Within r2SCAN, NaCrTe₂ [R3̄m, rhombohedral] is found to have a V/N of 32 Å³/atom.
Within HSE12, Rb₂CaHgF₆ [Fm3̄m, cubic] is found to have a theoretical bandgap energy of 5.8 eV.
Within MS1, Co2VSi2 [I4/mmm] (on the lattice of Co2ZrSi2) is found to have a magnetization M of 0.5 μ_B/atom.
Within WC, MgSiB₄ [Cmmm, orthorhombic] is found to have a DOS near EF (about ±0.4 eV) of 0.152 states/eV per atom.
MgHg2Be2Se5 [I-4m2] was studied in r2SCAN, where its ΔHf equals -0.7 eV per atom.
MgMoS₄ [P2/c, monoclinic] was studied in r2SCAN, where its DOS near EF (about ±0.4 eV) equals 0.189 states/eV per atom.
Within PBEsol+SOC, KIn₂TiCl₆ [R3, rhombohedral] is found to have a magnetization M of 0.1 μ_B/atom.
Ga₂Al₃AsSb₄ [Cm, monoclinic] (+1% uniaxial strain along [010]) was studied in PBEsol, where its theoretical bandgap energy equals 0.4 eV.